1. bilayer of PtSSe (Se-Pt-S from the bottom) on H-MoTe2 midway between AbA BaC and AbA CbA stacking, site order bottom to top, uppercase = anion, coherently strained layers: optB86b-vdW (remark: not checked against measurements; sensitive to the choice of valence shells) total energy referenced to the AbA BaC-stacked structure 27.43 meV per unit cell, interlayer spacing d (between the facing atomic planes) 3.391 angstrom